DFT results

* Co2 Ga1 Ge1 [Fm-3m]: HSE03 N(E) within ~0.4 eV of E_F 0.271 states/eV per atom, spin polarization P close to the Fermi level -10.60 %, maximum local spin moment 1.047 μ_B
* Fe2 In1 Y2 [Cmmm]: PET-OMat-S (machine-learned potential) mean atomic volume 21.0 Å³/atom
* Mn1 Ti2 [I4/mmm]: r2SCAN meta-GGA theoretical density 5.740 g/cm³, average nearest-neighbor distance ⟨d_NN⟩ 2.554 Å, lattice parameter a 3.018 Å, lattice parameter c 9.572 Å, avg. distance from Mn to its 8 NNs 2.554 Å
* Bi1 Cu2 Sn1 [P-6m2]: PET-MAD-S 1.6 (machine-learned potential) bulk elastic modulus 81 GPa
* Ba1 Cu1 Si2 [Cmcm]: r2SCAN+D4 N(E) within ~0.4 eV of E_F 0.408 states/eV per atom
* alpha-PtO2 [P-3m1]: HISS+SOC direction-averaged hole mass m_h (harmonic mean) 2.033 m₀
* Au1 F1 S1 [C2/m]: r2SCAN+D3(BJ) mean atomic volume 18.1 Å³/atom
* Ca2 Cd1 Se4 Zn1 [Pmm2]: HSE06 hybrid DFT theoretical E_gap 2.51 eV
* TiNb [P-6m2], 3 + 3 superlattice: DFT (PBEsol) mean atomic volume 17.3 Å³/atom
* β-Ti3Au [Pm-3n]: HSE06 hybrid DFT theoretical E_gap 0.00 eV; vs measured: band gap 0 eV (A15, a metal, no gap)
* Hf1 S1 Se1, 2D sheet, parallel bilayer, Se-on-Hf stacking: GLLB-SC theoretical E_gap 1.50 eV
* Al1 Ga1 Nb2 [P2/c], 2:2 superlattice: r2SCAN meta-GGA theoretical E_gap 0.00 eV
* Ba4 Pd1 Pt1 Sr6 [Pmmm], 1:1 superlattice: MS-PBEl (remark: doubtful: it includes the strain energy of another functional's geometry) formation energy from the elements -0.24 eV atom⁻¹
* KNaCd2Sb2 [P-3m1]: PET-OMAD-S (machine-learned potential) Hill shear modulus 13.04 GPa, Young's modulus (Voigt–Reuss–Hill average) 32.93 GPa, single-crystal elastic constant C11 61.85 GPa, single-crystal elastic constant C12 21.77 GPa, single-crystal elastic constant C13 13.48 GPa, single-crystal elastic constant C33 20.95 GPa
* LaTiGe [P4/nmm]: r2SCAN+SOC (remark: doubtful) total magnetic moment per atom 0.34 μB per atom
* K1 Na1 Nb2 O6 [P4mm], 1:1 superlattice: EV93 R(589 nm) 18.15 %, index of refraction at 589 nm 2.484, k at 589 nm 0.000, index of refraction at 193 nm 0.966, k at 193 nm 0.618; vs measured: Na0.5K0.5NbO3 (alloy, Amm2): refractive index 2.23 (film, at 670 nm, along c, 298 K, approximate value, waveguide refractometry)
* B2 Ti1 V1 [Amm2], 1:1 superlattice: r2SCAN meta-GGA avg. distance from Ti to its 7 NNs 2.332 Å
* Ca1 I1 Mg1 Sb1, 2D sheet, two monolayers stacked with a 180° twist, iodine above iodine: r2SCAN meta-GGA theoretical E_gap 1.88 eV
* ScInN2 [P-421m], 2 + 2 superlattice: GAM 50th-percentile optical transition energy 5.291 eV
* C2 Hf1 N2 Ta1 Ti2 [C2/m], 2:2 superlattice: r2SCAN meta-GGA theoretical density 9.874 g/cm³, average nearest-neighbor distance ⟨d_NN⟩ 2.171 Å, lattice parameter a 10.30 Å, cell length b 3.115 Å, lattice parameter c 10.80 Å, angle between the a and c axes of the conventional cell 100.1 deg
* Be1 Cu2 S2 Se2 Si1 [Amm2], 3:3 superlattice: r2SCAN meta-GGA theoretical density 4.410 g/cm³, average nearest-neighbor distance ⟨d_NN⟩ 2.211 Å, lattice parameter a 3.674 Å, cell length b 21.93 Å, lattice parameter c 10.83 Å
* La1 Sc1 Si1 Zr1 [Amm2], 1:1 superlattice: r2SCAN meta-GGA N(E) within ~0.4 eV of E_F 1.129 states/eV per atom
* Ag4 Au2 In1 Sn1 [P3m1], 2:2 superlattice: r2SCAN meta-GGA mean atomic volume 19.2 Å³/atom
* Hf3 Ir1 Ru2 [P4/mmm]: HSE06 hybrid DFT N(E) within ~0.4 eV of E_F 0.369 states/eV per atom
* Co1 Ta1 Zr1 [Fmmm]: PBEsol+DMFT largest persistent d-electron local moment in the paramagnet 0.124 μ_B, largest instantaneous d-electron local moment 1.440 μ_B, quasiparticle mass enhancement factor m*/m_b 1.106
* β-GaN: DFT (PBEsol) lattice parameter a 4.497 Å, theoretical density 6.117 g/cm³, average nearest-neighbor distance ⟨d_NN⟩ 1.947 Å, avg. distance from Ga to its 4 NNs 1.947 Å; vs measured: a = 4.511 Å (cubic (c-GaN), 300 K), density 6.095 g/cm³ (zincblende)
* Ti6AgAu [F4132], 2 + 2 superlattice: HSE06 hybrid DFT N(E) within ~0.4 eV of E_F 0.677 states/eV per atom
* Hf2 Ir3 [I4/mmm]: DFT (PBEsol) mean atomic volume 16.6 Å³/atom
* Ga1 Li2 Rh1 [P21/m]: DFT (PBEsol) N(E) within ~0.4 eV of E_F 0.378 states/eV per atom
* Hf2TiN [Cmmm]: DFT-LDA formation energy from the elements -1.00 eV atom⁻¹
* Cr1 Mn1 Re1 Ta4 W1 [Pmm2], 1:1 superlattice: HSE06 hybrid DFT mean atomic volume 15.5 Å³/atom
* Nb2Co2SiGe [P21/m], 2 + 2 superlattice: BEEF-vdW N(E) within ~0.4 eV of E_F 0.590 states/eV per atom